Simulation summary

C-covered Co(0001) surface (atomic C adlayer), simulation cell of 0.85 nm² in the surface plane by RPBE//rev-vdW-DF2 (remark: not checked against measurements) => average formation energy per adsorbate with respect to CH4 and H2 gases, 1.2 adsorbates/nm² 2.35 eV
silicon, pair made of a C interstitial defect and substitutional B, charge +1, C3v symmetry, local vibrational mode: the highest of 2, mainly a stretch of C-B by r2SCAN meta-GGA (remark: the structure may be metastable in r2SCAN) => Δω_harm (¹²C→¹³C at defect C) -21.0 1/cm, harmonic vibrational frequency shift on substituting ¹⁰B for the defect's ¹¹B 41.8 1/cm